Compound	Space group	System	Theory	Remark	Result
Ge	-	Bi_{Ge}-S_{Ge}, at the measured lattice, charge +1, atom: S with 3 Ge at 2.40 Å, part of the defect	r²SCAN	-	Bader charge of S (ground state) -0.81 e
amorphous oxide of Ga and Zn in the atomic ratio 5:1	-	O atom (bonded to 3 Ga at 1.84 to 1.97 Å), defect-free, quenched sample 7	r2SCAN with semicore states	such values missed their lab check; a learned potential made the glass	quadrupole coupling C_Q of ¹⁷O 5.99 MHz
freestanding (100)-oriented ZrO2 thin film 6 cation layers thick, cut from the ferroelectric orthorhombic Pca2_1 phase	-	polar axis c, 1×2 cell, bare, doped with 1 Hf for Zr per 51 Å² cell, dopants in the second cation layer	PBEsol on r2SCAN+rVV10 geometries	not checked against measurements; the doped film is only metastable	solution energy (taking up monoclinic HfO2 and giving off monoclinic ZrO2) 0.033 eV per Hf; change on doping in the vacuum-level step (face near the dopants minus far face) -0.02 eV
bare NiSi(010), in the setting Pnma, whose b is the shortest axis	-	C atom (bonded to O and Cr, and to Si and Ni of the surface) of intact adsorbed Cr(CO)6, coverage 0.89 per nm²	r2SCAN ΔSCF on r2SCAN+rVV10 geometries	its lab check passed, but had no case like this; the thin slab distorts; the surface is metastable, as it has a lower form; at best metastable, as a reacted form is lower	core-level C 1s binding energy (from the Fermi level, calibrated to one measured line) 284.35 eV
anatase (TiO2)	-	Cr_{Ti} center, net spin 1 μB at charge +3 and 2 μB at charge +2	r²SCAN	the same atoms are lower as another defect; the spin is unsure; a lower electronic state was found; such values missed their lab check	relaxation energy (charge +3, from the geometry of charge +2) 0.77 eV; Huang Rhys factor (charge +3, from the geometry of charge +2) 19; effective phonon energy (charge +3, along the +3/+2 configuration coordinate) 32 meV; relaxation energy (charge +2, from the geometry of charge +3) 0.94 eV; Huang Rhys factor (charge +2, from the geometry of charge +3) 23; effective phonon energy (charge +2, along the +3/+2 configuration coordinate) 34 meV
amorphous 5:1:6 indium-gallium-zinc oxide	-	Zn atom (bonded to 4 O at 1.94 to 1.99 Å) (the lower in coupling of 2 such), defect-free, quenched sample 7	r2SCAN with semicore states	such values missed their lab check; a learned potential made the glass	quadrupole coupling C_Q of ⁶⁷Zn 13.4 MHz
HF + SiF3(PH2) reaction yielding SiF4 + PH3 in water	-	undissociated molecules at 1 mol/L in pure water, no explicit solvent	PBE0-D3(BJ)/SMD//B3LYP-D4	checked against only a few measurements; the continuum hydrates HF too weakly	Gibbs energy of reaction at 25 °C -89.7 kJ/mol
a single Au adatom on Ti(0001) under 1.5% of biaxial tension	-	-	PBEsol	-	distance to the nearest Ti atom (at the easiest hop's saddle) 2.59 Å; height above the clean surface's outermost atom (at the easiest hop's saddle) 1.93 Å; magnitude of its Hirshfeld spin moment (at the easiest hop's saddle) 0.01 μB
monoclinic HfO2	P21/c	Lu on Hf's site next to Y on Hf's site, charge -1, spin 1/2, about C1 symmetry, nucleus: Y with 7 O at 2.17 to 2.34 Å, part of the defect, 2.34 Å from the atom with the most spin	PBEsol on HSE06 geometries	this charge is never the stable one	net spin on the atom (in its Voronoi cell) -0.005 electrons
the transition state for diffusion of N into the ferromagnetic Ni(111) surface	-	the most weakly bound atom of an adsorbed layer of 4.2 N atoms/nm² (2 per cell), with the others left on the surface, between its most stable site on the surface and that up to 2.15 Å deep	rev-vdW-DF2	the saddle leads to a state with another adatom moved	height of N above the clean surface's top atoms -0.33 Å; distance from N to the nearest Ni 1.77 Å; distance from N to the nearest other N of the layer 3.39 Å; Bader charge of N -0.94 e; change in the slab's magnetic moment -3.6 μB
cubic Sc2O3	Ia-3	Mg_{Sc}-N_{O}, charge 0, C1 symmetry, local vibrational mode: the only one	r²SCAN	-	share of the mode's kinetic energy (on the defect's N) 0.55; share of the mode's kinetic energy (on an O 1.56 Å from the defect's N) 0.26; share of the mode's kinetic energy (on a Sc 2.04 Å from the defect's N) 0.04; angle of the motion from a ⟨111⟩ direction (for the defect's N) 2 degrees
4H-SiC	-	Al_{Si}-Mg_{Si}, 4H polytype, charge -1, spin 1, on the hexagonal site of Si and the quasi-cubic site of Si, about Cs symmetry, nucleus: Al with 4 C at 1.96 to 1.99 Å, part of the defect, 1.96 Å from the atom with the most spin	DD-PBE0 on HSE06 geometries	the isotropic part lacks core polarization	isotropic ²⁷Al hyperfine coupling a -12.4 MHz; axial ²⁷Al hyperfine coupling b (A∥ = a + 2b) 1.58 MHz
GaAs	-	As_{Ga}-Be_{Ga}, charge 0, spin 1/2, about Cs symmetry, nucleus: Ga with 4 As at 2.45 to 2.46 Å, 6.13 Å from the atom with the most spin	PBEsol on HSE06 geometries	-	net spin on the atom (in its Voronoi cell) 0.008 electrons
GaN	-	Mn_{Ga}-P_{N}, charge 0, spin 2, about C3v symmetry, nucleus: Ga with 4 N at 1.94 to 2.01 Å, 4.65 Å from the atom with the most spin	DD-PBE0 on HSE06 geometries	-	quadrupole coupling eQVzz/h of ⁶⁹Ga 12.3 MHz; net spin on the atom (in its Voronoi cell) 0.001 electrons
Ir atom inserted into amorphous Al2SiO5	-	Fermi level at mid-gap	HSE06 on r2SCAN geometries	not checked against measurements; a learned potential made the glass	most stable charge state 1 e
gaseous MoH(CO)	-	name: carbonylhydridomolybdenum	G0W0@ωB97X-D3(BJ)//ωB97X-D3(BJ)	not checked against measurements	binding energy of occupied level 1 (counted from the highest, with levels of like energy grouped) 8.1 eV; binding energy of occupied level 2 (counted from the highest, with levels of like energy grouped) 9.0 eV; binding energy of occupied level 3 (counted from the highest, with levels of like energy grouped) 9.4 eV; binding energy of occupied level 4 (counted from the highest, with levels of like energy grouped) 9.8 eV; binding energy of occupied level 5 (counted from the highest, with levels of like energy grouped) 15.6 eV; binding energy of occupied level 6 (counted from the highest, with levels of like energy grouped) 16.2 eV
Ta4N3	I4/mmm	W_{i} center, vacancy-ordered rock-salt structure	r²SCAN	-	Bader charge of W -0.20 e; magnetic moment of W 0 μB; relaxation volume 20.2 Å³; shortest W-N distance 2.28 Å; shortest W-Ta distance 2.38 Å
the aqueous cleavage of the Ga-O bond of Ga(OH)2(H2O)-OSn(OH)3 (a cluster model of an oxide of In, Ga, Zn or Sn, such as IGZO or ITO) by HF	-	3 further explicit waters, etchant at 1 mol/L, a path on which the metal first binds the new group	LC-ωPBE-D3(BJ)/SMD//B3LYP-D4	this method missed its lab check; includes the metal's uptake of water; the metal may hold too few waters; forms with a further bridge, which can be much lower, were left out	Gibbs energy of the reactant complex relative to the separated reactants (25 °C) -65.6 kJ/mol; Gibbs energy of the first transition state relative to the separated reactants (Ga-F forms and 3 H transfers, 25 °C) -52.5 kJ/mol; Gibbs energy of the second transition state relative to the separated reactants (Ga-O breaks, 25 °C) -54.5 kJ/mol; Gibbs energy of the product complex relative to the separated reactants (25 °C) -63.1 kJ/mol
Mg-doped wurtzite AlN with 6.25% cation substitution and compensating N vacancies on 2.08% of N sites	-	stress-free, one quasi-random Al45Mg3N47 cell, lowest unconstrained path found for polarization reversal in 48 formula units	r2SCAN+rVV10	-	volume per cation site (at the transition state) 21.53 Å³; c/a ratio (at the transition state) 1.609; theoretical band gap (at the transition state) 1.51 eV
amorphous In-Ga-Zn oxide (In:Ga:Zn = 1:4:1)	-	O atom (bonded to 1 In and 2 Ga; 3.39 Å from the defect) at an O vacancy holding one H (charge -1; as H on metal; the missing O was bonded to 1 In, 2 Ga and 1 Zn; nearest metals Ga at 1.7 Å, Zn at 2.1 Å, In at 2.3 Å, Ga at 2.6 Å and Ga at 3.4 Å)	r²SCAN	not checked against measurements; a learned potential made the glass; metals trap two of the electrons, and in HSE06 such forms are almost never as stable as charge +1; includes a lasting rearrangement of the glass; without the cell's charged background, about 0.2 eV higher per unit of positive charge; with the core hole its sign may differ	initial-state O 1s binding-energy shift (relative to its element's mean in the defect-free film) -0.26 eV; initial-state O 1s binding-energy shift (relative to the same atom without the defect) -0.29 eV
a free-standing (-111) film of 6 cation layers cut from monoclinic (P21/c) HfO2	-	with 2 H2O taken up on each face, doped with 2 La for Hf and 1 O vacancy per 44 Å² cell, dopants in the second cation layer	one-shot HSE06 on r2SCAN+rVV10 orbitals and geometries	the same calculation in r2SCAN+rVV10 missed its lab check	segregation energy from the film's middle (negative if favorable) -0.227 eV per La
fluorinated monoclinic ZrO2(001), with 7.5 bridging F per nm², after replacing 0.9 O per nm² by 2 F each	-	reaction O(surface) + 2 HF(g) → 2 F(surface) + H2O(g), 1.07 nm² cell	HSE06//r2SCAN+rVV10	not checked against measurements; a rebuilt layer, which a real surface needn't reach	mean reaction energy (from zero up to this coverage) -1.60 eV
protonolysis reaction Ta(NH2)Br4(g) + NH3(g) → Ta(NH2)2Br3(g) + HBr(g)	-	-	transition-state theory with Eckart tunneling on ωB97M-V//ωB97X-D3(BJ)	this method missed its lab check on rates	log10 of the rate constant in cm³ molecule⁻¹ s⁻¹ (100 °C, high-pressure limit) -18.2; log10 of the rate constant in cm³ molecule⁻¹ s⁻¹ (200 °C, high-pressure limit) -17.3; log10 of the rate constant in cm³ molecule⁻¹ s⁻¹ (300 °C, high-pressure limit) -16.6; log10 of the rate constant in cm³ molecule⁻¹ s⁻¹ (400 °C, high-pressure limit) -16.1
InP	-	O_{P}-P_{In}, charge +3, C3v symmetry, local vibrational mode: the 4th highest of 5 found about its light atoms, mostly of atoms other than the defect's O and P, in a phonon gap	r²SCAN	-	share of the mode's kinetic energy (on a P 2.28 Å from the defect's P, the highest in share of 3 such) 0.32; share of the mode's kinetic energy (on a P 2.28 Å from the defect's P, the 2nd highest in share of 3 such) 0.27; share of the mode's kinetic energy (on a P 2.28 Å from the defect's P, the 3rd highest in share of 3 such) 0.26
reaction AlH(CH3)2* → AlH(CH3)* + CH3* on Al-terminated RuAl(100) precovered with 1.9 chd per nm²	-	1.61 nm² cell, chd: 1,3-cyclohexadiene	rev-vdW-DF2	this method puts whole depositions too far uphill	reaction energy (each species adsorbed separately) 0.43 eV
Si	-	Sb_{Si}-Se_{Si}, in its lowest form at each charge	HSE06	the pair may not be bound	change in formation energy at a hydrostatic volume change of +1.5% (charge +2, Fermi level at the valence band top) -165 meV
Al(CH2CHCH2)(CH3)2* → Al(CH3)2* + CH2CHCH2* on Al-terminated NiAl(100)	-	-	r2SCAN+rVV10//rev-vdW-DF2	this method puts whole depositions too far uphill	reaction energy (each species adsorbed separately) -0.63 eV
Si_C substitutional defect near the SiO2-on-4H-SiC polar-face interfaces (model 3)	-	3.8 Å into the 4H-SiC from interface 1, the Si face, (0001), of 4H-SiC against SiO2, at a site bonded to 4 Si	HSE06	one site in one model	net spin moment (charge state 0) 0.00 μB; length of the Si atom's shortest bond, to Si (charge state 0) 2.147 Å; intrinsic atomic orbital (IAO) charge of the Si atom (charge state 0) -0.24 e
P atom inserted into amorphous W4N	-	relaxed from the largest voids, mean over sites	RPBE on r2SCAN geometries	the same calculation in r2SCAN missed its lab check; a learned potential made the glass; some hops don't start from their lowest state; single hops understate the barrier to diffusion	barrier of the easiest single hop 1.43 eV; solution energy at the easiest hop's saddle (against bulk P) 0.80 eV
overall reaction Ta(CH3O)5(g) + (9/2) Al(CH3)3(g) = Al3Ta(s) + (3/2) Al(CH3O)(CH3)2(g) + (7/2) CO(g) + (21/2) CH4(g)	-	-	RPBE//rev-vdW-DF2	this method missed its lab check, putting depositions too far uphill	electronic reaction energy -1.50 eV; reaction free energy with each gas at 1 bar (200 °C) -7.08 eV; reaction free energy with each gas at 1 bar (300 °C) -8.16 eV; reaction free energy with each gas at 1 bar (400 °C) -9.20 eV
PH* → H* + P* on Cu(111)	-	-	rev-vdW-DF2	this method missed its lab check	activation barrier from the adsorbed reactant 0.41 eV
Si2N2O (amorphous, surface groups per nm²: 1.7 NH2, 3.4 OH, 3.4 NH)	-	etch step (*N)(*O)2Si(NH2) + HF(g) + HF(g) → (*N)(*O)SiF(NH2) + *OH + HF(g) (HF breaking the Si-O back bond, with a second HF as the proton's relay), at the Si that starts bonded to O at 1.63, O at 1.64, N at 1.71 and N at 1.72 Å, whose 1.63 Å bond breaks, 1.18 nm² cell	transition-state theory on HSE06-D3(BJ)//r2SCAN+rVV10	r2SCAN+rVV10 missed its lab check on barriers; a higher saddle may lie on the way; its edge-sharing tetrahedra may be unusually reactive; one patch of a glass that a learned potential made; one site of one small amorphous model; the products lie above the transition state; the surface is metastable, as it has a lower form	log10 of the rate constant of crossing the barrier in s⁻¹ (from the adsorbed state, 25 °C) -9.2; log10 of the rate constant of crossing the barrier in s⁻¹ (from the adsorbed state, 250 °C) 0.1; log10 of the rate constant of crossing the barrier in s⁻¹ (from the adsorbed state, 600 °C) 5.1